DFT results

formula  system  method  remark  thermodynamic charge transition level ε(+2/+1) above the valence-band maximum of bixbyite In$_{2}$O$_{3}$ [eV]  thermodynamic charge transition level ε(+1/0) above the valence-band maximum of bixbyite In$_{2}$O$_{3}$ [eV]
near-interfacial (V_O + N) defect in the a-Al$_{2}$O$_{3}$/bixbyite In$_{2}$O$_{3}$(001) heterostructure  7.3 Å into the bixbyite In2O3 from interface 1  HISS  one site in one model; a metastable level in HSE06; the same calculation in HSE06 missed its lab check  2.30  1.84